| Crystal | Case | Functional | Remark | Result |
|---|---|---|---|---|
| a-GaZnO (Ga:Zn = 2:1) | Ga atom (bonded to 4 O; 3.78 Å from the defect) at an O vacancy holding one H (charge -1; as H on metal; the missing O was bonded to 3 Ga; nearest metals Ga at 1.9 Å, Ga at 1.9 Å, Ga at 2.3 Å, Zn at 3.2 Å and Ga at 3.3 Å) | r2SCAN | not checked against measurements; a learned potential made the glass; metals trap two of the electrons, and in HSE06 such forms are almost never as stable as charge +1; without the cell's charged background, about 0.2 eV higher per unit of positive charge; with the core hole its sign may differ | Ga 1s binding energy shift without final-state effects, relative to the Ga average in the defect-free film -0.14 eV; Ga 1s binding energy shift in the initial-state approximation, relative to the same atom without the defect 0.06 eV |
| amorphous InGaZnO4 (a-InGaZnO4) | Ga atom (bonded to 4 O; 3.81 Å from the defect) at interstitial H (charge +1; as a hydroxyl; nearest metals Ga at 2.4 Å, Ga at 2.7 Å, Zn at 2.7 Å, Ga at 2.8 Å and Ga at 3.2 Å) | r2SCAN | not checked against measurements; a learned potential made the glass; includes a lasting rearrangement of the glass; without the cell's charged background, about 0.2 eV higher per unit of positive charge; with the core hole its sign may differ | Ga 1s binding energy shift without final-state effects, relative to the Ga average in the defect-free film 0.30 eV; Ga 1s binding energy shift in the initial-state approximation, relative to the same atom without the defect -0.13 eV |
| amorphous indium gallium zinc oxide with an atomic ratio of In:Ga:Zn = 1:2:1 | Ga atom (bonded to 4 O; 3.52 Å from the defect) at an O vacancy (charge 0; the missing O was bonded to 2 Ga and 1 Zn; nearest metals Ga at 1.5 Å, Ga at 1.6 Å, Zn at 2.1 Å, Zn at 3.4 Å and Ga at 3.5 Å) | r2SCAN | not checked against measurements; a learned potential made the glass; with the core hole its sign may differ | Ga 1s binding energy shift without final-state effects, relative to the Ga average in the defect-free film -0.22 eV; Ga 1s binding energy shift in the initial-state approximation, relative to the same atom without the defect 0.07 eV |
| amorphous Ga2O3 (a-Ga2O3) | Ga atom (bonded to 5 O; 2.94 Å from the defect) at interstitial H (charge -1; as H on metal; nearest metals Ga at 1.5 Å, Ga at 2.9 Å, Ga at 2.9 Å, Ga at 3.0 Å and Ga at 3.3 Å) | r2SCAN | not checked against measurements; a learned potential made the glass; usually not the lowest form at this charge; without the cell's charged background, about 0.2 eV higher per unit of positive charge; with the core hole its sign may differ | Ga 1s binding energy shift without final-state effects, relative to the Ga average in the defect-free film -0.11 eV; Ga 1s binding energy shift in the initial-state approximation, relative to the same atom without the defect -0.08 eV |
| amorphous indium gallium zinc oxide with an atomic ratio of In:Ga:Zn = 5:1:6 | Ga atom (bonded to 4 O; 3.98 Å from the defect) at an O vacancy holding two H (charge +2; as one H on metal and a hydroxyl; the missing O was bonded to 2 In and 1 Ga; nearest metals Ga at 1.7 Å, In at 2.1 Å, Zn at 3.2 Å, In at 3.3 Å and Zn at 3.4 Å) | r2SCAN | not checked against measurements; a learned potential made the glass; without the cell's charged background, about 0.2 eV higher per unit of positive charge; with the core hole its sign may differ | Ga 1s binding energy shift without final-state effects, relative to the Ga average in the defect-free film 0.06 eV; Ga 1s binding energy shift in the initial-state approximation, relative to the same atom without the defect -0.14 eV |
| a-InGaO (In:Ga = 3:1) | Ga atom (bonded to 4 O; 2.75 Å from the defect) at interstitial H (charge -1; as H on metal; nearest metals In at 1.9 Å, In at 2.0 Å, Ga at 2.8 Å, Ga at 3.2 Å and In at 3.4 Å) | r2SCAN | not checked against measurements; a learned potential made the glass; usually not the lowest form at this charge; without the cell's charged background, about 0.2 eV higher per unit of positive charge; with the core hole its sign may differ | Ga 1s binding energy shift without final-state effects, relative to the Ga average in the defect-free film -0.03 eV; Ga 1s binding energy shift in the initial-state approximation, relative to the same atom without the defect -0.06 eV |
| amorphous Ga-Zn oxide (Ga:Zn = 5:1) | Ga atom (bonded to 4 O; 3.26 Å from the defect) at an O vacancy (charge +2; the missing O was bonded to 1 Ga and 2 Zn; nearest metals Ga at 2.3 Å, Zn at 2.9 Å, Ga at 2.9 Å, Zn at 2.9 Å and Ga at 3.3 Å) | r2SCAN | not checked against measurements; a learned potential made the glass; without the cell's charged background, about 0.2 eV higher per unit of positive charge; with the core hole its sign may differ | Ga 1s binding energy shift without final-state effects, relative to the Ga average in the defect-free film 0.04 eV; Ga 1s binding energy shift in the initial-state approximation, relative to the same atom without the defect 0.06 eV |
| a-InGaO (In:Ga = 1:1) | Ga atom (bonded to 6 O; to 5 O without the defect; 2.58 Å from the defect) at interstitial H (charge -1; as a hydroxyl; nearest metals Ga at 2.4 Å, Ga at 2.4 Å, Ga at 2.6 Å, In at 2.9 Å and In at 3.1 Å) | r2SCAN | not checked against measurements; a learned potential made the glass; it may ionize in a larger cell; metals trap two of the electrons, and in HSE06 such forms are almost never as stable as charge +1; includes a lasting rearrangement of the glass; without the cell's charged background, about 0.2 eV higher per unit of positive charge; with the core hole its sign may differ | Ga 1s binding energy shift without final-state effects, relative to the Ga average in the defect-free film -0.04 eV; Ga 1s binding energy shift in the initial-state approximation, relative to the same atom without the defect -0.34 eV |
| amorphous indium gallium zinc oxide with an atomic ratio of In:Ga:Zn = 2:1:1 | Ga atom (neighbours O at 1.84, 1.86, 1.90, 2.06 and 2.23 Å; nearest metal Ga at 2.86 Å), defect-free, melt-quenched sample 1 | r2SCAN | not checked against measurements; a learned potential made the glass | Ga 1s binding energy shift without final-state effects, relative to the Ga average in the defect-free film 0.33 eV |
| amorphous In-Ga-Zn oxide (In:Ga:Zn = 5:1:3) | Ga atom (bonded to 4 O; 2.22 Å from the defect) at interstitial H (charge -1; as H on metal; nearest metals In at 1.9 Å, In at 2.1 Å, Ga at 2.2 Å, Zn at 3.0 Å and Zn at 3.1 Å) | r2SCAN | not checked against measurements; a learned potential made the glass; usually not the lowest form at this charge; without the cell's charged background, about 0.2 eV higher per unit of positive charge; with the core hole its sign may differ | Ga 1s binding energy shift without final-state effects, relative to the Ga average in the defect-free film -0.19 eV; Ga 1s binding energy shift in the initial-state approximation, relative to the same atom without the defect -0.15 eV |
| a-GaZnO (Ga:Zn = 1:5) | Ga atom (bonded to 4 O; 3.32 Å from the defect) at interstitial H (charge -1; as H on metal; nearest metals Zn at 1.6 Å, Zn at 1.8 Å, Zn at 2.6 Å, Ga at 2.9 Å and Zn at 3.2 Å) | r2SCAN | not checked against measurements; a learned potential made the glass; usually not the lowest form at this charge; without the cell's charged background, about 0.2 eV higher per unit of positive charge; with the core hole its sign may differ | Ga 1s binding energy shift without final-state effects, relative to the Ga average in the defect-free film -0.36 eV; Ga 1s binding energy shift in the initial-state approximation, relative to the same atom without the defect -0.15 eV |
| amorphous indium gallium zinc oxide with an atomic ratio of In:Ga:Zn = 3:2:1 | Ga atom (bonded to 4 O; 3.00 Å from the defect) at an O vacancy holding one H (charge -1; as H on metal; the missing O was bonded to 2 In and 2 Ga; nearest metals Ga at 2.0 Å, In at 2.1 Å, In at 2.2 Å, Ga at 2.2 Å and In at 3.5 Å) | r2SCAN | not checked against measurements; a learned potential made the glass; metals trap two of the electrons, and in HSE06 such forms are almost never as stable as charge +1; without the cell's charged background, about 0.2 eV higher per unit of positive charge; with the core hole its sign may differ | Ga 1s binding energy shift without final-state effects, relative to the Ga average in the defect-free film -0.04 eV; Ga 1s binding energy shift in the initial-state approximation, relative to the same atom without the defect -0.02 eV |